Computed values

We ran DFT (PBEsol) on ZrV₅W₂ in I4/mmm, #139 and found that its volume is 14.5 Å³ per atom.